| Formula | System | Method | Remark | Result |
|---|---|---|---|---|
| a Si dangling bond (backed by three N) near the interface of Si3N4 on GaN(1-100) | 4.5 Å into the amorphous Si3N4 from interface 1 | TASK | one site in one model; the same calculation in HSE06 missed its lab check | transition level above valence band of GaN (+1/-1) 2.93 eV |
| F on N's site with added H near the interface of Al2O3 on GaN(0001) | 0.4 Å into the GaN from its (0001) gallium-face interface with Al2O3 (interface 1) | HISS | one site in one model; a metastable level in HSE06; includes a wider rearrangement of the stack; the same calculation in HSE06 missed its lab check | transition level above valence band of GaN (0/-1) 3.09 eV |
| V_Ga near the SiO2/(1-100)-oriented GaN interface | 6.3-Å depth into GaN relative to interface 1, bonded to 4 N atoms | r2SCAN meta-GGA | one site in one model; a metastable level in HSE06; a broken-symmetry spin state; the same calculation in HSE06 missed its lab check | transition level above valence band of GaN (+1/0) 0.05 eV |
| an N vacancy near the interface of Al2SiO5 on GaN(0001) | 1.5 Å into the GaN from interface 1, the Ga face, (0001), of GaN against Al2SiO5, at a site bonded to 4 Ga | HISS | one site in one model; one charge is only metastable; a charge may be bound only by the small cell; the same calculation in HSE06 missed its lab check | transition level above valence band of GaN (-1/-2) 5.05 eV; transition level above valence band of GaN (-2/-3) 4.82 eV |